DFT results

compound & functional & remark & energy of adsorption from the free atom (negative for stable adsorption) [eV] \\
\hline
Ir_1 on Mg(0001) & RPBE & the same calculation in r2SCAN+rVV10 missed its lab check on metal adatoms; the adatom is metastable, as it's lower once it enters or rearranges the surface & -4.896 \\
a single Co adatom on bare TaC(100) & r²SCAN+rVV10 & this method missed its lab check on metal adatoms; functionals disagree on its spin & -2.966 \\
Zr_1 on W(110) & DFT (PBEsol) & the same calculation in r2SCAN+rVV10 missed its lab check on metal adatoms & -7.018 \\
single Ta adatom on monolayer h-BN under 3% of biaxial tension & r²SCAN+rVV10 & this method missed its lab check on metal adatoms & -1.014 \\